DFT results

Within HSE06 on r2SCAN geometries, a Ga atom (bonded to 4 O at 1.83 to 1.92 Å) in amorphous InGaZnO4 quenched at 3 K/ps (pristine, quenched model 1) (remark: such values missed their lab check; a learned potential made the glass) is found to have a ⁷¹Ga quadrupole coupling C_Q (eQV_zz/h) of 16.5 MHz.